Calculations on cubic Sc-Pt-Zn-Al compound ScPtZnAl [F-43m] with DFT-r2SCAN yield a colour CIELAB (L*) of 75, a colour CIELAB (a*) of 4, a colour CIELAB (b*) of 11 and a colour CIELAB (C*) of 12.

Calculations on monoclinic calcium lanthanum carbide (CaLaC₄) [C2/m] with DFT-r2SCAN yield a colour CIELAB (L*) of 42, a colour CIELAB (a*) of 48, a colour CIELAB (b*) of 16 and a colour CIELAB (C*) of 51.